Computed values

Q: What does PBEsol give for rhombohedral PtNi3Se6 (R3)?
A: The enthalpy of formation is -0.3 eV atom⁻¹.

Task: estimate the PBEsol result for Ta6V6PdPt3 (R3).
Answer: density of states within about 0.4 eV of the Fermi energy 1.168 states/eV per atom

Task: estimate the vdW-DF result for rhombohedral HfCoNiSi3 (R3m).
Answer: density of states within about 0.2 eV of the Fermi energy 0.346 states/eV per atom

Q: What does r2SCAN give for orthorhombic Mo2As2P (Imm2) (Imm2 ordering, 10% unlike pairs)?
A: The density is 7.248 g/cc, the average distance from each atom to its closest neighbor is 2.398 Å, the lattice parameter a is 3.393 Å, the unit-cell parameter b is 17.10 Å and the c is 5.887 Å.